Simulation summary

Ni$_2$TeS$_3$ (P4$_3$32, cubic) | r2SCAN+rVV10 | ρ$_{calc}$ 5.18 g/cm3 | E$_{compound}$ − E$_{competing}$ phases 125 meV per atom | cohesive energy 3.88 eV atom⁻¹ | DOS at the Fermi level 0.43 per eV per atom
PdCaNa$_4$ (Cmcm, orthorhombic) | r²SCAN | ρ$_{calc}$ 2.01 g/cm3 | E$_{compound}$ − E$_{competing}$ phases 22 meV per atom | cohesive energy 1.95 eV atom⁻¹ | DOS at the Fermi level 0.40 per eV per atom